* wurtzite ZnO [P63mc], Ni on Zn's site, charge +1, spin 3/2, about C3v symmetry, nucleus: Ni with 4 O at 1.86 to 1.87 Å, part of the defect and with the most spin: r²SCAN on HSE06 geometries (remark: transition-metal guests' couplings missed their lab check; much of the isotropic part may be the PAW potential's error; the orbital term is left out, and may be large) A_iso(⁶¹Ni) 60.3 MHz